DFT results

a-InGaZnO4 cooled at a rate of 270 × 10¹² K/s, In atom (bonded to 5 O; 3.92 Å from the defect) at interstitial H (charge -1; as a hydroxyl; nearest metals In at 2.5 Å, In at 2.5 Å, In at 2.8 Å, Zn at 2.8 Å and In at 3.0 Å); HSE06 on r2SCAN geometries (remark: such values missed their lab check, which had only other elements; a learned potential made the glass; metals trap two of the electrons, and in HSE06 such forms are almost never as stable as charge +1); quadrupole coupling C_Q of ¹¹⁵In: 361 MHz